compound, space group, functional, longitudinal sound speed of a polycrystal [km/s], shear sound speed of a polycrystal [km/s], Debye temperature from the elastic constants [K]
NaTcO(AsO4), C2/c, "r2SCAN, from the elastic constants", 5.94, 3.29, 460